r²SCAN run on Pd2Ag9Au [P-1] finished: Vzz(Au) = -7.17 ×10²¹ V/m², ηQ(Au) = 0.20, size of the Au NMR quadrupolar coupling CQ = 94.8 MHz, highest-frequency Au NQR line = 47.7 MHz
r2SCAN+SOC run on Rb2TcI6 [Fm-3m] finished: μ_orb of Tc (spins ∥ c) = 0.098 μB, orbital contribution to the Tc magnetic moment with spins oriented along the a axis = 0.099 μB
r²SCAN run on LaZn4 deposited on AlGaSb2(001) finished: interfacial energy σ = -0.58 J/m2
GW (G0W0 from r2SCAN) run on stannite-type Cu2ZnGeS4 finished: calculated direct band gap = 1.64 eV, calculated band gap with SOC = 1.62 eV, calculated direct band gap with SOC = 1.62 eV [lab value: band gap 2.25 eV (stannite, 300 K, direct)]
r2SCAN+rVV10 run on cesium gold tantalum selenide Cs2AuTaSe4 [Fddd] finished: size of the Au NMR quadrupolar coupling CQ = 181 MHz, highest-frequency Au NQR line = 90.9 MHz
r2SCAN+rVV10 shifted to the HSE06 gap run on C22H10N8PtS8 [P-1] finished: α_dir(589 nm) = 9.5 per μm
r2SCAN+rVV10 shifted to the HSE06 gap run on strontium tin telluride Sr4SnTe5 [I4/mmm] finished: real refractive index (589 nm) = 2.36
HSE run on strontium vanadium tungsten oxide Sr2VWO6 [C2/m] finished: highest V on-site moment magnitude within atom-centered spheres = 1.51 μB, highest W on-site moment magnitude within atom-centered spheres = 0.35 μB
r2SCAN+U run on EuCu4As2 [R-3m] finished: Curie temperature (Tc) = 38 K, mean-field transition temperature TMF = 49 K, Weiss constant θ = 49 K, energy width of the spin-wave spectrum = 4.6 meV
r²SCAN run on intermetallic Y2CrFe [R3m] finished: AFM–PM transition temperature TN = 667 K, mean-field transition temperature TMF = 2250 K, energy width of the spin-wave spectrum = 601 meV, maximum magnon velocity = 28 km/s
r2SCAN+rVV10 with HSE06 band edges run on aluminum titanate (010)/cubic carbon(110) (remark: this method missed its lab check) finished: hole barrier from the film into the substrate = -2.38 eV, electron barrier from the substrate into the film = -2.96 eV
r2SCAN+SOC run on potassium cobalt sulfide K2Co3S4 [Fmmm] finished: μ_orb of S (spins ∥ c) = 0.001 μB, orbital contribution to the S magnetic moment with spins oriented along the a axis = 0.002 μB
r²SCAN run on intermetallic LaHfPt2Al [I-4m2] finished: Vzz(Hf) = 16.3 ×10²¹ V/m²
r2SCAN with HSE06 band edges run on AgAlO2 [P63/mmc], Ti on Al's site, in equilibrium with the phases into which the crystal would decompose (remark: further charges may be stable) finished: defect formation energy E^f for a mid-gap Fermi level = 0.89 eV
r2SCAN with HSE06 band edges run on bismuth tantalum oxide BiTa7O19 [P-6c2], Ni_{Ta}, defect on 2c at 1/3, 2/3, 0, in the growth limit where it forms most readily (remark: further charges may be stable) finished: defect formation energy of the +2 charge state for EF at the valence band edge = 1.86 eV
r2SCAN+rVV10 with HSE06 band edges run on F-43m SiC(111)B on I41/amd GdVO4(110) (remark: 4f levels left out) finished: hole barrier from the film into the substrate = 3.03 eV, electron barrier from the substrate into the film = 0.80 eV